Simulation summary

r2SCAN run on TaVSi (tantalum vanadium silicide) (space group Pnma, no. 62) finished: DOS at E_F with SOC = 0.36 per eV per atom, cohesive energy with SOC = 6.28 eV per atom